First-principles data

Compound  Space group  Method  Result
K2AgCl3F  Immm, #71  r2SCAN+rVV10  plasma frequency 1.92 eV; rms Fermi velocity 3.33 ×10⁵ m/s; resistivity times mean free path 51.5 ×10⁻¹⁶ Ω m²; lowest plasma frequency 0.38 eV; highest plasma frequency 2.68 eV; resistivity times mean free path along best axis 31.0 ×10⁻¹⁶ Ω m²
intermetallic Ti8Mo2Os  C2/m, #12  r²SCAN  plasma frequency 2.87 eV; rms Fermi velocity 2.30 ×10⁵ m/s; resistivity times mean free path 15.5 ×10⁻¹⁶ Ω m²; lowest plasma frequency 2.77 eV; highest plasma frequency 2.93 eV; resistivity times mean free path along best axis 14.2 ×10⁻¹⁶ Ω m²
intermetallic La2Ag4In5  Immm, #71  r²SCAN  plasma frequency 3.74 eV; rms Fermi velocity 5.79 ×10⁵ m/s; resistivity times mean free path 21.7 ×10⁻¹⁶ Ω m²; lowest plasma frequency 3.12 eV; highest plasma frequency 4.50 eV; resistivity times mean free path along best axis 15.7 ×10⁻¹⁶ Ω m²
double hexagonal close-packed Ce  P63/mmc  r²SCAN  plasma frequency 4.15 eV; rms Fermi velocity 3.08 ×10⁵ m/s; resistivity times mean free path 9.56 ×10⁻¹⁶ Ω m²; lowest plasma frequency 4.12 eV; highest plasma frequency 4.22 eV; resistivity times mean free path along best axis 9.29 ×10⁻¹⁶ Ω m²
intermetallic Mg14HfZn  P-6m2, #187  r²SCAN  plasma frequency 4.02 eV; rms Fermi velocity 5.57 ×10⁵ m/s; resistivity times mean free path 19.1 ×10⁻¹⁶ Ω m²; lowest plasma frequency 3.22 eV; highest plasma frequency 4.36 eV; resistivity times mean free path along best axis 16.4 ×10⁻¹⁶ Ω m²
intermetallic FeIr  Pm-3m, #221  r²SCAN  plasma frequency 2.11 eV; rms Fermi velocity 3.05 ×10⁵ m/s; resistivity times mean free path 39.8 ×10⁻¹⁶ Ω m²
intermetallic SrZn5  P6/mmm, #191  r²SCAN  plasma frequency 5.75 eV; rms Fermi velocity 8.34 ×10⁵ m/s; resistivity times mean free path 13.3 ×10⁻¹⁶ Ω m²; lowest plasma frequency 5.36 eV; highest plasma frequency 6.47 eV; resistivity times mean free path along best axis 11.4 ×10⁻¹⁶ Ω m²
YPdAl3  Pnma  r²SCAN  plasma frequency 3.75 eV; rms Fermi velocity 5.32 ×10⁵ m/s; resistivity times mean free path 19.6 ×10⁻¹⁶ Ω m²; lowest plasma frequency 2.16 eV; highest plasma frequency 5.30 eV; resistivity times mean free path along best axis 10.0 ×10⁻¹⁶ Ω m²
intermetallic Ba2PtZn3  Fmmm, #69  r²SCAN  plasma frequency 3.85 eV; rms Fermi velocity 5.20 ×10⁵ m/s; resistivity times mean free path 18.8 ×10⁻¹⁶ Ω m²; lowest plasma frequency 3.27 eV; highest plasma frequency 4.11 eV; resistivity times mean free path along best axis 17.2 ×10⁻¹⁶ Ω m²
LaRhIrSnP  P4/nmm, #129  r²SCAN  plasma frequency 3.53 eV; rms Fermi velocity 4.87 ×10⁵ m/s; resistivity times mean free path 20.3 ×10⁻¹⁶ Ω m²; lowest plasma frequency 2.27 eV; highest plasma frequency 4.01 eV; resistivity times mean free path along best axis 16.0 ×10⁻¹⁶ Ω m²
Fe3C  P6322  r²SCAN  plasma frequency 3.70 eV; rms Fermi velocity 3.14 ×10⁵ m/s; resistivity times mean free path 13.8 ×10⁻¹⁶ Ω m²; lowest plasma frequency 3.46 eV; highest plasma frequency 4.14 eV; resistivity times mean free path along best axis 11.5 ×10⁻¹⁶ Ω m²
Ta3Ru  Cmcm  r²SCAN  plasma frequency 4.80 eV; rms Fermi velocity 5.57 ×10⁵ m/s; resistivity times mean free path 13.0 ×10⁻¹⁶ Ω m²; lowest plasma frequency 4.20 eV; highest plasma frequency 5.18 eV; resistivity times mean free path along best axis 11.3 ×10⁻¹⁶ Ω m²